DFT results

Q: What does r²SCAN+rVV10 give for a vacuum-separated ZrO₂ (101) slab containing 6 cation planes and constructed from the tetragonal structure (space group P42/nmc) (Nb/N codoped, 1 Nb for Zr and 1 N for O per 45 Å² cell, cation layer 2, clean, hkl relative to a 3.6 Å × 3.6 Å × 5.2 Å cell) (remark: not checked against measurements)?
A: The ⟨ECoN⟩ of Nb is 4.3, the average Nb bond length is 1.949 angstrom, the average q_Bader(Nb) is 2.72 e, the ⟨N_cat⟩ of N is 4, the average N bond length is 2.170 angstrom and the average q_Bader(N) is -1.54 e.